First-principles data

[LDA] CuCOBr [#31]: lowest optical phonon at the zone centre (negative if imaginary) = 64.35 cm⁻¹